hybrid DFT (HSE06) predicts that the (11-20) surface of LiGeBiTe3 [P3m1] (4.3 Å film) has a calculated minimum direct energy gap of 1.913 eV. DFT (r2SCAN) predicts that the (100) surface of Pt4Ni4Ga [I4/mmm] (7.8 Å film) (remark: doubtful) has a net magnetization of 0.42 μB per atom.